Computed values

Formula & Space group & System & Functional & Remark & Result \\
\hline
α-cristobalite SiO$_2$(101) with 4.9 Q³ silanols/nm² & - & C atom (in C5H5MgO3; bonded to H, O and 2 C; one of 2 alike) of the adsorbed product of the step O-Mg(C5H5)* + O3 → O-Mg(C5H5O3)* (earlier: MgCp2 binds at O-H and loses Cp as CpH), 0.61 nm⁻² coverage & HSE06 ΔSCF on r²SCAN+rVV10 geometries & not checked against measurements; the product may have lower forms & C 1s BE shift from Cp2Mg vapor (reference atom: C bonded to H, 2 C and Mg) 1.48 eV \\
alpha-Al2O3 & R-3c & C on O's site next to Ga on Al's site, charge +2, atom: C with 2 O at 1.52 to 1.56 Å, 1 Ga at 1.98 Å and 2 Al at 2.05 to 2.13 Å, part of the defect & r²SCAN ΔSCF & such values missed their lab check; less sure, as charge may have moved towards the hole & C 1s XPS chemical shift vs. C on the Al site (q = +1) -4.80 eV; final-state component of the C 1s CLS (vs. C_Al with q = +1) -0.56 eV \\
clean (001) face of HfO$_2$ in the monoclinic phase & - & C atom (bonded to 2 H and 2 C; one of 2 alike) of intact adsorbed Ru(EtCp)2, 0.95 nm⁻² coverage & HSE06 ΔSCF on r²SCAN+rVV10 geometries & not checked against measurements; the surface is metastable, as it has a lower form; partly dissociated, with a bond stretched by over 18%; a bond of the surface opens & core-level C 1s binding-energy shift (relative to C bonded to 2 H and 2 C in gaseous Ru(EtCp)2) -0.05 eV \\